HSE06 run on Cu2Al3 in P-3m1 finished: mean density of states in a window of roughly ±0.4 eV centred on E_F = 0.210 states/eV per atom
v2-sregTM run on Ni8ZrLaB2 in #191 finished: mean density of states in a window of roughly ±0.4 eV centred on E_F = 0.610 states/eV per atom
PBEsol run on Ti2CGe in #166, Mo at the Ti position, 1 out of 14 finished: mean density of states in a window of roughly ±0.4 eV centred on E_F = 0.536 states/eV per atom
PBEsol run on Ga5MgO8 in #216 finished: mean density of states in a window of roughly ±0.4 eV centred on E_F = 0.082 states/eV per atom